Simulation summary

ordered Ge<sub>0.5</sub>Si<sub>0.5</sub>P in R3m, No. 160 / DFT-HSE06 / calculated energy gap: 1.16 eV